DFT results

We ran optB88-vdW//rev-vdW-DF2 on the reaction CH3NH* → CH3N* + H* on Mo(111) (remark: not checked against measurements) and found that its energy of reaction with all species adsorbed separately is -0.25 eV.
We ran optB88-vdW//r2SCAN+rVV10 on the reaction [C4H12NSi]* + Ru(cymene)(chd) → [C4H12NSi]Ru(cymene)* + chd (Ru(cymene)(chd) = (1,3-cyclohexadiene)(p-cymene)ruthenium) at a full inhibitor layer of bis(dimethylamino)dimethylsilane (bound by SiMe2(NMe2)2 + H* → SiC4H12N* + C2H7N; 2.1 per nm²) on amorphous SiO2 with 4.1 OH per nm² (1.45 nm² cell) (remark: not checked against measurements; a spectator ligand has slipped on or left its metal; one patch of a glass that a learned potential made; the slab has a lower form) and found that its ΔEr for non-interacting reactants going to non-interacting products is 2.37 eV.
We ran rev-vdW-DF2//r2SCAN+rVV10 on the reaction GeH4(g) → GeH3* + H* (dissociative adsorption) at two neighbouring rebonded atoms at a step's foot (bare Si and bare Si) on Si(001)-(2×1) with SB steps having rebonded edges and H passivation away from the reaction site (4.73 nm² cell) (remark: not checked against measurements; other bonds change too; the product isn't quite the equation's) and found that its overall reaction energy, from the separated reactants to the product is -1.38 eV.
We ran optB88-vdW//rev-vdW-DF2 on the reaction (Cp)* + O* → cyclo[CCHCHCHCH]* + OH* on Rh(111) (remark: not checked against measurements) and found that its energy of reaction with all species adsorbed separately is 1.00 eV.
When the reaction [C2H5O]* + Hf(NMe2)4 → NMe2* + [C2H5O]Hf(NMe2)3 (Hf(NMe2)4 = tetrakis(dimethylamido)hafnium) at a full inhibitor layer of ethanol (bound by EtOH + OH* → C2H5O* + H2O; 4.5 per nm²) on hydroxylated monoclinic ZrO2(-111), with 4.5 bridging OH per nm² (1.33 nm² cell) is calculated with optB88-vdW//r2SCAN+rVV10 (remark: not checked against measurements; other bonds change too), the E(adsorbed products) − E(separated reactants) is -0.06 eV and the ΔEr for non-interacting reactants going to non-interacting products is 0.50 eV.
We ran rev-vdW-DF2 on the reaction cod* → cyclo[CCH2CH2CHCHCH2CH2CH]* + H* on Ir(111) (cod: 1,5-cyclooctadiene) (remark: not checked against measurements) and found that its energy of reaction with all species adsorbed separately is -0.43 eV.
We ran optB88-vdW//rev-vdW-DF2 on the reaction C6H6* → cyclo[CCHCHCHCHCH]* + H* on Si-terminated tetragonal WSi2(112) (remark: not checked against measurements) and found that its energy of reaction with all species adsorbed separately is -0.37 eV.
We ran rev-vdW-DF2 on H2O(ads) → OH(ads) + H(ads) on Al-terminated Al3Ta(110) (remark: not checked against measurements) and found that its energy of reaction with all species adsorbed separately is -0.85 eV.